According to RPBE ΔSCF on r²SCAN+rVV10 geometries, a surface Co atom (bonded to 9 Co, and to Zn of the adsorbate; level with the adsorbate-free surface's top heavy atom; one of 3 alike) beside reacted ZnMe2 (split into CH3Zn (on Co) and CH3 (on Co)) on Co(0001) (clean surface) (adsorption density 1.19 nm⁻²) (remark: its lab check passed, but had no case like this; its calibration, in a metal, may not carry over; other products may be lower; about the mean of a spin-split line) has an E$_B$(Co 2p3/2) (E$_F$ = 0, calibrated to one experimental line) of 778.18 eV.
According to DFT (r2SCAN), a Ga atom (bonded to 5 O; 3.22 Å from the defect) at interstitial H (charge +1; as a hydroxyl; nearest metals Ga at 2.5 Å, In at 2.6 Å, Ga at 2.6 Å, Ga at 2.7 Å and In at 2.8 Å) in amorphous InGaO_x (In/Ga = 1/1) (remark: not checked against measurements; a learned potential made the glass; includes a lasting rearrangement of the glass; without the cell's charged background, about 0.2 eV higher per unit of positive charge; with the core hole its sign may differ) has an initial-state gallium 1s core-electron binding energy minus its mean value in the film without defects of -0.09 eV and an initial-state chemical shift of the Ga 1s XPS binding energy from the same atom's defect-free value of 0.14 eV.
According to hybrid DFT (HSE06), Al replacing Si complexed with N replacing O (AlSi–NO) in HfSiO$_4$ [I4$_1$/amd] (+3 charge state, S = 1/2, symmetry close to C1) has a net unpaired spin on all aluminum atoms combined of 0.00 electrons, a net unpaired spin on all hafnium atoms combined of 0.03 electrons, a net unpaired spin on all nitrogen atoms combined of 0.71 electrons, a net unpaired spin on all oxygen atoms combined of 0.27 electrons and a net unpaired spin on all silicon atoms combined of 0.00 electrons.
According to PBE0-D3(BJ)//ωB97X-D3(BJ), the reaction of SiHCl$_2$F with HF to form SiHClF$_2$ and HCl in the gas phase has an enthalpy of reaction at 298 K of -46.8 kJ mol⁻¹.
At the transition-state theory on RPBE//r²SCAN+rVV10 level, the reaction O-Ti(OEt)3* + H2O → O-Ti(OH)(OEt)2* + EtOH (co-reactant's ligand exchange; following O-H* + Ti(OEt)4 → O-Ti(OEt)3* + EtOH; the grafted Ti is bonded to one O of the surface) on (101) surface of α-cristobalite SiO$_2$ with 4.9 Q³ silanols per nm² (in-plane supercell area of 1.63 nm²) (remark: r2SCAN+rVV10 missed its lab check on barriers) shows a log_10 k(300 °C) for barrier crossing by the adsorbed reactant (k in s⁻¹) of 9.0.
At the HSE06+D3(BJ)//r²SCAN+rVV10 level, Bi_2 on bare wz-ZnO(10-10) (lowest-energy isomer identified, without surface reaction) (remark: the same calculation in r2SCAN+rVV10 missed its lab check) shows a binding energy per atom relative to isolated adatoms (positive = bound) of 0.69 eV, an E$_{detach}$ (one atom to an isolated adatom) of 1.39 eV and a mean adsorption energy per atom relative to free atoms (positive = exothermic) of 2.37 eV.
According to HSE06 on r²SCAN+rVV10 geometries, O-deficient t-Hf$_{0.5}$Zr$_{0.5}$O$_2$ (P42/nmc) with 1.56% of O sites vacant and uncompensated (epitaxial constraint: polar phase (111), biaxial strain +2%, orientation of lowest energy for this phase, 1 SQS, Hf$_{16}$Zr$_{16}$O$_{63}$) (remark: the same calculation in r2SCAN+rVV10 missed its lab check; the tetragonal cell is distorted, and is tetragonal only on average) has an energy difference from the polar Pca2_1 film, E − E$_{film}$(Pca2_1) of 28.1 meV per formula unit.
At the RPBE//rev-vdW-DF2 level, atomic O adsorbed on Mo(321) precovered with 3.0 (CH3)3CN per nm² (1.67 nm² cell) (remark: the same calculation in rev-vdW-DF2 missed its lab check on clean surfaces; the layer has a lower arrangement that the search missed; the search may have missed a lower arrangement of the layer; the clean surface's cell may differ in width) shows an E$_{ads}$ − E$_{ads}$(clean surface), positive if weaker of 0.15 eV.
At the RPBE//r²SCAN+rVV10 level, the reaction HCl(g) → HCl(surface, split or whole) on HCl/anatase-TiO$_2$(001) (coverage 5.5 nm⁻², clean starting surface) (surface area of 1.28 nm² per cell) (remark: not checked against measurements; a rebuilt layer, which a real surface needn't reach; the starting surface has a lower form) shows an average ΔE of reaction over the coverage range from zero to the present coverage of -0.80 eV and a mean ΔE$_{rxn}$ from 3.1 nm⁻² up to this coverage of -0.17 eV.
At the r²SCAN-D4//ωB97X-D3(BJ) level, the gas-phase protolysis AlF3 + PH3 → Al(PH2)F2 + HF (remark: the same calculation in ωB97M-V missed its lab check on activation energies; the saddle lies below the separated products) shows an enthalpy barrier at 298 K with respect to the free reactants on the singlet potential energy surface of 70.7 kJ mol⁻¹.
According to DD-r²SCAN, In replacing Hf complexed with Nb replacing Hf (InHf–NbHf) in monoclinic HfO$_2$ (total spin moment of 1 μB in the +1 charge state and 0 μB in the 0 charge state) (remark: the host also self-traps holes; from an extrapolated curve; such barriers missed their lab check, and real ones can be far lower) has a classical h⁺ capture barrier (CCD curve crossing, q$_{initial}$ = 0) of 0.02 eV and a nonradiative hole capture barrier in the Marcus approximation, charge state 0 before capture of 0.03 eV.
At the PBEsol on rescaled r²SCAN geometries level, cleavage through a sheet of Ni on Rh sites in the (111) plane of Rh [Fm-3m] (4.0 Ni per nm² or 1 per 4 primitive cells of the plane, neutral cell, cut between atomic planes 2.19 Å apart) (remark: not checked against measurements; may be of another magnetic state) shows a Griffith work of fracture after relaxation (both fracture surfaces together) of 4.83 J/m2.